Calculated properties

We ran r2SCAN meta-GGA on the $\mathrm{Ta_{La}}$ defect in cubic La$_2$O$_3$ (Ia$\bar{3}$) (substitutional on Wyckoff letter d (multiplicity 24), surrounded by 6 oxygen atoms averaging 2.45 Å away) and found that its d$_{NN}$(Ta–O) at q = +2 is 1.99 Å and its distance of the Ta atom from the lattice site, charge +2 is 0.03 Å.

We ran RPBE ΔSCF on r2SCAN+rVV10 geometries on an F atom (bonded to C; one of 6 alike) of intact adsorbed hexafluoroacetylacetone (enol) on Mo(110) with half a monolayer of O adsorbed at three-fold hollows in a (2×1) pattern (θ = 0.89 nm⁻²) (remark: not checked against measurements; at best metastable, as a reacted form is lower) and found that its core-level F 1s binding-energy shift (relative to F bonded to C in gaseous Hhfac, a mean over 6 such atoms, after adding the adsorbate-free surface's work function) is -1.97 eV.

When the vapor-phase ligand metathesis of VCl4 with SiH2Cl2 giving VHCl3 and SiHCl3 is calculated with ωB97X-D3(BJ), the S(products) − S(reactants) at 298 K and 1 bar is 23.7 J/(mol K) and the zero-point energy difference (products minus reactants) is -4.2 kJ/mol.

When an O atom (bonded to 2 In and 2 Zn; 3.29 Å from the defect) at interstitial H (charge +1; as a hydroxyl; nearest metals Zn at 2.3 Å, Zn at 2.5 Å, Zn at 2.5 Å, Zn at 2.6 Å and Ga at 2.8 Å) in amorphous In-Ga-Zn oxide (In:Ga:Zn = 2:1:3) is calculated with HSE06 on r2SCAN geometries (remark: such values missed their lab check; a learned potential made the glass), the oxygen-17 quadrupolar coupling C_Q is -2.72 MHz.